Calculated properties

[r2SCAN on r2SCAN+rVV10 geometries] clean (001)-oriented C54 TiSi2 surface, surface Ti atom (bonded to 8 Si, and to P of the adsorbate; level with the adsorbate-free surface's top heavy atom) beside intact adsorbed PH3, coverage 0.64 per nm² (remark: the thin slab distorts; the surface is metastable, as it has a lower form; at best metastable, as a reacted form is lower): Bader charge of Ti (ground state) = 1.25 e, Bader charge of Ti (with the core hole, counting its charge) = 0.84 e